PET-OMat-S (machine-learned potential) gives RuCuAl2 (space group R3m, No. 160) a shear modulus (Hill average) of 61.05 GPa, a Young's modulus (Hill average) of 158.6 GPa, an elastic constant C11 of 202.7 GPa, an elastic constant C12 of 89.46 GPa, an elastic constant C13 of 86.77 GPa and an elastic constant C33 of 260.2 GPa.
SevenNet-l3i5 (machine-learned potential) predicts that SrCu2Al3 (space group P6/mmm, No. 191) has a shear modulus (Hill average) of 29.20 GPa, a Young's modulus (Hill average) of 77.23 GPa, an elastic constant C11 of 105.7 GPa, an elastic constant C12 of 51.38 GPa, an elastic constant C13 of 57.14 GPa and an elastic constant C33 of 110.6 GPa.
PET-OMat-S (machine-learned potential) predicts that InGa2Al2As5 (space group R3m, No. 160) has a shear modulus (Hill average) of 34.73 GPa, a Young's modulus (Hill average) of 87.19 GPa, an elastic constant C11 of 110.8 GPa, an elastic constant C12 of 36.37 GPa, an elastic constant C13 of 29.41 GPa and an elastic constant C33 of 122.5 GPa.
SevenNet-l3i5 (machine-learned potential) gives K2HfTeO6 (space group Fm-3m, No. 225) a shear modulus (Hill average) of 105.4 GPa, a Young's modulus (Hill average) of 257.4 GPa, an elastic constant C11 of 335.0 GPa, an elastic constant C12 of 63.41 GPa, an elastic constant C44 of 88.86 GPa and a Poisson's ratio (Hill average) of 0.221.
DFT-PBEsol predicts that Zr4Si4Se3S (space group I4mm, No. 107) has a shear modulus (Hill average) of 74.31 GPa, a Young's modulus (Hill average) of 182.8 GPa, a highest zone-centre vibration of the computed cell of 392.1 cm⁻¹, an energy of mixing from ZrSiS and ZrSiSe in the P4/nmm structure of 8.223 meV/atom, a Poisson's ratio (Hill average) of 0.230 and a longitudinal speed of sound in a polycrystal of 6.031 km/s.
PET-OMAD-S (machine-learned potential) gives In3Al4Sb7 (space group R3m) a shear modulus (Hill average) of 24.43 GPa, a Young's modulus (Hill average) of 62.17 GPa, an elastic constant C11 of 81.90 GPa, an elastic constant C12 of 27.93 GPa, an elastic constant C13 of 25.14 GPa and an elastic constant C33 of 90.00 GPa.
Stillinger-Weber (force field) predicts that ZnHgS2 (space group P3m1, No. 156) has a shear modulus (Hill average) of 27.91 GPa, a Young's modulus (Hill average) of 75.51 GPa, an elastic constant C11 of 129.4 GPa, an elastic constant C12 of 66.75 GPa, an elastic constant C13 of 62.38 GPa and an elastic constant C33 of 127.5 GPa.
MACE-MPA-0 (machine-learned potential) gives Ba3SrHf2Se8 (space group C2, No. 5) a shear modulus (Hill average) of 10.38 GPa, a Young's modulus (Hill average) of 27.50 GPa, a highest zone-centre vibration of the computed cell of 253.1 cm⁻¹, a Poisson's ratio (Hill average) of 0.325, a longitudinal speed of sound in a polycrystal of 2.787 km/s and a transverse speed of sound in a polycrystal of 1.419 km/s.
PET-OMat-S (machine-learned potential) predicts that NiPtGe (space group F-43m) has a shear modulus (Hill average) of 12.54 GPa, a Young's modulus (Hill average) of 36.65 GPa, an elastic constant C11 of 156.9 GPa, an elastic constant C12 of 155.7 GPa, an elastic constant C44 of 39.04 GPa and a Poisson's ratio (Hill average) of 0.461.
PET-MAD-S 1.6 (machine-learned potential) gives NbMo5PtCu (space group Pmm2, No. 25) a shear modulus (Hill average) of 87.95 GPa, a Young's modulus (Hill average) of 230.3 GPa, a Poisson's ratio (Hill average) of 0.309, a longitudinal speed of sound in a polycrystal of 5.321 km/s, a transverse speed of sound in a polycrystal of 2.795 km/s and an elastic Debye temperature of 374.6 K.
SevenNet-0+D3(BJ) (machine-learned potential) predicts that CsKAg2Te2 (space group P-3m1) has a shear modulus (Hill average) of 11.74 GPa, a Young's modulus (Hill average) of 30.15 GPa, an elastic constant C11 of 60.24 GPa, an elastic constant C12 of 34.85 GPa, an elastic constant C13 of 8.47 GPa and an elastic constant C33 of 23.17 GPa.
PET-OMat-S+D3(BJ) (machine-learned potential) gives YScIn2N4 (space group P2/m, No. 10) a shear modulus (Hill average) of 94.26 GPa, a Young's modulus (Hill average) of 239.3 GPa, a Poisson's ratio (Hill average) of 0.269, a longitudinal speed of sound in a polycrystal of 6.611 km/s, a transverse speed of sound in a polycrystal of 3.715 km/s and an elastic Debye temperature of 526.8 K.